Calculated properties

1. Si vacancy with added H near the interface of HfSiO$_4$ on Si(001), 3.1 Å into the Si from interface 1, the upper (001) face of Si against HfSiO4: TASK (remark: one site in one model; one charge is only metastable; the defect moves or rebonds away from this site; its rebonding leaves an atom further out short of a bond; its depth differs with its charge; the same calculation in HSE06 missed its lab check) ε(+2/+1) − E$_{VBM}$, Si -1.03 eV
2. silicon vacancy close to the Si(111)/Si$_3$N$_4$ interface, 4.6 Å into the Si from interface 1, at a site bonded to 4 Si: hybrid DFT (HSE06) (remark: one site in one model; one charge is only metastable; a nearby site is lower; a lower state of another sort isn't counted; this method missed its lab check) ε(+2/+1) − E$_{VBM}$, Si -0.33 eV, (+2/+1) charge transition level below the CBM of Si 1.45 eV, trap energy E$_T$ − E$_V$ for the +2/+1 transition, with respect to the a-Si$_3$N$_4$ valence band 1.13 eV, (+2/+1) charge transition level below the CBM of amorphous Si$_3$N$_4$ 3.31 eV
3. Si vacancy with added H near the interface of SiO2 on Si(001) (model 2), 2.7 Å into the Si from interface 1: TASK (remark: one site in one model; the same calculation in HSE06 missed its lab check) ε(0/-1) − E$_{VBM}$, Si 0.41 eV
4. O vacancy with 2 N in place of 2 O beside it near the interface of Al2O3 on Si(001), 0.2 Å into the amorphous Al2O3 from interface 1, the upper (001) face of Si against Al2O3: HISS (remark: one site in one model; includes a wider rearrangement of the stack; its rebonding leaves an atom further out short of a bond; the same calculation in HSE06 missed its lab check) ε(+1/-2) − E$_{VBM}$, Si 0.52 eV